(100) RbCl₃ surface (P1̄), d_slab = 16.5 Å by PBEsol => electron affinity 4.53 eV
(010) GaAlNSb surface (Cc), d_slab = 7.5 Å by HSE06 => electron affinity 3.58 eV
TeSe2 (C2), sheet, 1 layer by r2SCAN+D3(BJ) => electron affinity 3.65 eV
(112̄0) Ce₂O₂S surface (P3̄m1), d_slab = 3.9 Å by HSE06 (remark: doubtful) => electron affinity 1.52 eV
(010) NaAuSe₂ surface (P2₁/c), d_slab = 4.2 Å by HISS => electron affinity 3.27 eV
(100) YCuOSe surface (P4/nmm), d_slab = 7.7 Å by r2SCAN+D3(BJ)-ATM => electron affinity 2.27 eV
(100) ordered AlAs₀.₂Sb₀.₈ surface (Imm2), d_slab = 4.3 Å by HSE12s+SOC => electron affinity 3.64 eV
(010) alpha-osmium tetraphosphide surface, d_slab = 4.7 Å by r2SCAN+SOC => electron affinity 5.08 eV
BaCaAu2As2 (P-3m1), (11-20) surface, 8.9 Å film by HSE06 => electron affinity 3.14 eV
Cs2NaTiBr6 (Fm-3m), (110) surface, 7.7 Å film by r²SCAN => electron affinity 4.02 eV
(110) zircon-type scandium orthovanadate surface, d_slab = 9.6 Å by r²SCAN => electron affinity 5.17 eV
(100) Ca₂Pd₂Bi surface (C2/c), d_slab = 9.7 Å by PBEsol => electron affinity 2.83 eV
TiSn₂S₆ (P3̄1m), sheet, number of layers: 1 by rev-vdW-DF2 => electron affinity 6.45 eV
(112̄0) ordered In₀.₄Al₀.₆P surface (R3m), d_slab = 8.0 Å by optB88-vdW => electron affinity 4.24 eV
Ta₂WMoO₁₁ (R3m), sheet, 2L by r2SCAN+rVV10 (remark: doubtful) => electron affinity 6.08 eV
Zr₃Se₄Te₂, point defect S_{Te} in a sheet, 10% S substitution by r²SCAN => electron affinity 5.01 eV